Q: What does PBEsol ΔSCF on r2SCAN+rVV10 geometries give for a surface Hf atom (bonded to 5 O, and to O of the adsorbate; 0.8 Å below the adsorbate-free surface's top heavy atom) beside reacted O3 (split into O2 (on Hf) and O (on Hf and O)) on clean monoclinic HfO2(001) surface (adsorbed at a surface density of 0.95 × 10¹⁴ per cm²) (remark: its lab check passed, but had no case like this; the surface is metastable, as it has a lower form; other products may be lower; less sure for a transition metal in a compound)?
A: The core-level Hf 4f7/2 binding-energy shift (relative to the substrate's own line) is -0.11 eV.